Simulation summary

We ran rev-vdW-DF2 on CO adsorbed on Rh(111) already carrying 4.0 N adatoms per square nanometre (periodic surface cell of 1.01 square nanometres) and found that its shortest C–Rh bond length between adsorbate and surface is 1.84 Å and its intra-adsorbate C–O bond length is 1.15 Å.